amorphous SiO2 with 4.1 OH per nm², Hf(NO3)4 adsorbed on a full inhibitor layer of (dimethylamino)trimethylsilane (bound by SiMe3(NMe2) + H* → SiC3H9* + C2H7N; 2.8 per nm²), 1.45 nm² cell by transition-state theory on optB88-vdW//r2SCAN+rVV10 (remark: not checked against measurements; one patch of a glass that a learned potential made; the slab has a lower form; with estimated vibrations) → molecular desorption activation energy from the local Arrhenius slope at 250 °C 0.81 eV, lg(k_des/s⁻¹), molecular desorption, T = 150 °C 7.9, lg(k_des/s⁻¹), molecular desorption, T = 250 °C 9.8, lg(k_des/s⁻¹), molecular desorption, T = 350 °C 11.1